{"compound": "the aqueous cleavage of the Si-O bond of SiF-O at a corner of the cage Si4O6, whose other corners bear H (a cluster model of SiO2) by HF2⁻", "system": "3 further explicit waters, etchant at 1 mol/L, an alternative to the lowest path found, associative path", "method": "PBE0-D3(BJ)/SMD//B3LYP-D4", "remark": "this method missed its lab check", "Gibbs energy of activation at 25 °C taken as the largest increase from the reactants or any preceding minimum [kJ/mol]": 37.7}
{"compound": "aqueous cleavage of the Zn-O bond of Zn(OH)(H2O)2-OZn(OH)(H2O)2 (a cluster model of an oxide of In, Ga, Zn or Sn, such as IGZO or ITO) by HO2⁻ (keeping its O-O bond)", "system": "3 additional explicit water molecules, 1 M etchant, pathway in which the metal first binds the incoming group", "method": "ωB97M-V/SMD//B3LYP-D4", "remark": "this method missed its lab check; the metal has fewer neighbors than in many solids, so may react far more easily than its film; the metal may hold too few waters; ωB97M-V's barriers on metals are below measured ones; forms with a further bridge, which can be much lower, were left out", "Gibbs energy of activation at 25 °C taken as the largest increase from the reactants or any preceding minimum [kJ/mol]": 23.6, "lg(k/s⁻¹) per bond from Eyring theory at 25 °C and c(etchant) = 1 mol/L": 8.7}
{"compound": "cleavage of the Si–N bond of the silicon nitride cluster model Si(NHSiH3)(OH)2-NHSiH3 by HF in aqueous solution", "system": "3 added explicit waters, c(etchant) = 1 mol/L, along the associative path", "method": "PBE0-D3(BJ)/SMD//B3LYP-D4", "remark": "this method missed its lab check; another path, with a much lower barrier, may be taken instead; ωB97M-V's Si-N barriers are far below those from measured etch rates", "Gibbs energy of activation at 25 °C taken as the largest increase from the reactants or any preceding minimum [kJ/mol]": 55.5, "lg(k/s⁻¹) per bond from Eyring theory at 25 °C and c(etchant) = 1 mol/L": 3.1}
{"compound": "OH⁻-induced rupture of the Si–C bond of Si(OH)2F-CH2SiH3 (a molecular model of SiC or SiCO) in aqueous media", "system": "3 added explicit waters, c(etchant) = 1 mol/L, along the associative path", "method": "r2SCAN-D4/SMD//B3LYP-D4", "remark": "this method missed its lab check", "Gibbs energy of activation at 25 °C taken as the largest increase from the reactants or any preceding minimum [kJ/mol]": 114.1, "lg(k/s⁻¹) per bond from Eyring theory at 25 °C and c(etchant) = 1 mol/L": -7.2}
{"compound": "Si–Si cleavage through NH3-assisted water attack on Si(SiH3)2(OH)-SiH3 (a molecular model of silicon) in aqueous solution", "system": "3 added explicit waters, c(etchant) = 1 mol/L, along the associative path", "method": "ωB97M-V/C-PCM//B3LYP-D4", "remark": "this method missed its lab check; rough, as its top isn't a saddle", "Gibbs energy of activation at 25 °C taken as the largest increase from the reactants or any preceding minimum [kJ/mol]": 75.1, "lg(k/s⁻¹) per bond from Eyring theory at 25 °C and c(etchant) = 1 mol/L": -0.4}
{"compound": "aqueous cleavage of the Si-Si bond of Si(OH)-Si under the dimer of a nine-atom cage cut from Si(100) and capped with H (a cluster model of silicon) by water", "system": "3 additional explicit water molecules, pure water, associative pathway, not the lowest one found", "method": "LC-ωPBE-D3(BJ)/SMD//B3LYP-D4", "remark": "this method missed its lab check", "Gibbs energy of activation at 25 °C taken as the largest increase from the reactants or any preceding minimum [kJ/mol]": 103.9}
{"compound": "SiH2(GeH3)-H + H2O (aqueous Si-H cleavage, SiGe cluster model)", "system": "direct mechanism in pure water, no adduct, 3 extra explicit H2O", "method": "DLPNO-CCSD(T)/CBS//B3LYP-D4 plus ωB97M-V/SMD solvation", "remark": "this method missed its lab check", "Gibbs energy of activation at 25 °C taken as the largest increase from the reactants or any preceding minimum [kJ/mol]": 145.2, "log₁₀(k_TST/s⁻¹) per bond (pure H₂O, 25 °C)": -12.6}
{"compound": "the aqueous cleavage of the Ge-O bond of Ge(OH)2F-OGe(OH)3 (a cluster model of GeO2) by acid hydrolysis with H3O⁺", "system": "3 further explicit waters, etchant at 1 mol/L, associative path", "method": "PBE0-D3(BJ)/SMD//B3LYP-D4", "remark": "this method missed its lab check; probably too high, as the hydronium must stay beside the bond", "Gibbs energy of activation at 25 °C taken as the largest increase from the reactants or any preceding minimum [kJ/mol]": 45.9, "lg(k/s⁻¹) per bond from Eyring theory at 25 °C and c(etchant) = 1 mol/L": 4.7}
{"compound": "cleavage of the Ge–H bond in the germanium cluster model GeH(GeH3)2–H by NH3 in aqueous solution", "system": "3 extra explicit H2O, [etchant] = 1 M, direct route, no adduct", "method": "r2SCAN-D4/SMD//B3LYP-D4", "remark": "this method missed its lab check; ωB97M-V's barriers for Ge and SiGe are far above those from measured etch rates", "Gibbs energy of activation at 25 °C taken as the largest increase from the reactants or any preceding minimum [kJ/mol]": 172.4, "lg(k/s⁻¹) per bond from Eyring theory at 25 °C and c(etchant) = 1 mol/L": -17.4}
{"compound": "the aqueous cleavage of the Si-N bond of Si(NH2)2(OH)-NHSiH3 (a cluster model of silicon nitride) by H2F3⁻", "system": "3 further explicit waters, etchant at 1 mol/L, an alternative to the lowest path found, associative path", "method": "ωB97M-V/C-PCM//B3LYP-D4", "remark": "this method missed its lab check; ωB97M-V's Si-N barriers are far below those from measured etch rates", "Gibbs energy of activation at 25 °C taken as the largest increase from the reactants or any preceding minimum [kJ/mol]": 57.2}
{"compound": "Si-C bond-breaking step in wet etching of low-k SiCOH (modeled by the SiF3-CH3 cluster) by HF in water", "system": "6 added explicit waters, c(etchant) = 1 mol/L, along the associative path", "method": "PBE0-D3(BJ)/SMD//B3LYP-D4", "remark": "this method missed its lab check", "Gibbs energy of activation at 25 °C taken as the largest increase from the reactants or any preceding minimum [kJ/mol]": 151.5, "lg(k/s⁻¹) per bond from Eyring theory at 25 °C and c(etchant) = 1 mol/L": -13.7}
{"compound": "aqueous cleavage of the Ge-O bond of Ge(OH)3-OSiH3 (a cluster model of SiGe's oxide) by two HF", "system": "3 further explicit waters, etchant at 1 mol/L, its parts already together, a second alternative to the lowest path found, associative path", "method": "LC-ωPBE-D3(BJ)/SMD//B3LYP-D4", "remark": "this method missed its lab check", "Gibbs energy of activation at 25 °C taken as the largest increase from the reactants or any preceding minimum [kJ/mol]": 48.6}